Simulation summary

- CaMgY4O8 [Amm2]: vdW-DF-cx (remark: doubtful: it includes the strain energy of another functional's geometry) mixing energy relative to CaY2O4 and MgY2O4 in the Cmcm structure 2.443 meV atom⁻¹